SiO2 on Si(111), Si dangling bond (backed by three Si, a centre of the Pb family) near the interface, 0.9 Å into the Si from interface 2 by HSE06 hybrid DFT (remark: one site in one model; this method failed its lab check) → vertical (Franck–Condon) transition level from charge state 0 to -1, above EV of Si 1.33 eV, Franck-Condon shift in the final state of the 0 → -1 charge transition 0.39 eV, vertical (Franck–Condon) transition level from charge state -1 to 0, above EV of Si 0.45 eV, Franck-Condon shift in the final state of the -1 → 0 charge transition 0.50 eV, ΔQ between the relaxed geometries of charge states 0 and -1 3.0 amu^½ Å